Computed values

Calculations on a surface Hf atom (bonded to 6 O, and to N of the adsorbate; 1.7 Å below the adsorbate-free surface's top heavy atom; one of 2 alike) beside intact adsorbed Hf(NMe2)4 on hydroxylated monoclinic HfO2(-111), with 2.3 terminal OH and 2.3 bridging OH per nm² (coverage 0.76 per nm²) with r2SCAN+rVV10 (remark: at best metastable, as a reacted form is lower) yield a minimum Hf–O bond length of 2.11 Å, a longest Hf–O bond of 2.27 Å and a Hf–N bond length to the adsorbate of 2.35 Å.